First-principles data

r2SCAN gives monoclinic Na<sub>3</sub>ScRh<sub>2</sub>O<sub>6</sub> (#12) a formation energy of -1.93 eV atom⁻¹.

r²SCAN+U predicts that monoclinic CsFeGaF<sub>6</sub> (#5) has a formation energy of -2.86 eV atom⁻¹.

r²SCAN+rVV10 gives K4La3PrSe8 (R-3m) a formation energy of -2.08 eV atom⁻¹.

r²SCAN+rVV10 predicts that monoclinic Na<sub>2</sub>Sn<sub>3</sub>I<sub>8</sub> (#12) has a formation energy of -0.79 eV atom⁻¹.

r²SCAN+rVV10 predicts that tetragonal LiMg<sub>2</sub>InTe<sub>4</sub> (#121) has a formation energy of -0.88 eV atom⁻¹.

r2SCAN gives BaSr2Ag (Pnma) a formation energy of -0.14 eV atom⁻¹.

r2SCAN predicts that monoclinic Mg<sub>2</sub>AuGa<sub>2</sub> (#12) has a formation energy of -0.32 eV atom⁻¹.

r2SCAN gives tetragonal Ti<sub>5</sub>MnRu<sub>4</sub> (#123) a formation energy of -0.70 eV atom⁻¹.